At the LAK on r2SCAN geometries level, Cd-substituted GaAlAs2 (P-4m2, 12.5% of the Ga sublattice, dopant concentration 1.4×10²¹ cm⁻³) (ordered alloy, neutral dopants in a periodic supercell, undoped r2SCAN lattice parameters, without SOC) (remark: not checked against measurements) shows a spectral weight of the unfolded band at the Fermi surface of 68 %, a cadmium admixture in the band at the Fermi energy of 7.5 % and a pre-doping band weight on the replaced atom at EF of 2.0 %.
At the LAK on r2SCAN geometries level, In-site-doped InSb (F-43m) with 9.0×10²⁰ Sn atoms per cm³ (6.25% of that sublattice) (periodic dopant array, charge state q = 0, cell fixed to the undoped r2SCAN+rVV10 lattice, no SOC) (remark: not checked against measurements) shows a spectral weight of the unfolded band at the Fermi surface of 66 %, a tin admixture in the band at the Fermi energy of 12 % and a pre-doping band weight on the replaced atom at EF of 3.2 %.
At the TASK on r2SCAN geometries level, bulk GaN (P63mc) in which hafnium occupies 6.25% of the gallium positions (impurity density 2.7×10²¹ cm⁻³) (neutral dopants in a periodic supercell, undoped r2SCAN lattice parameters, without SOC) (remark: not checked against measurements) shows a spectral weight of the unfolded band at the Fermi surface of 61 %, a hafnium admixture in the band at the Fermi energy of 15 % and a pre-doping band weight on the replaced atom at EF of 2.3 %.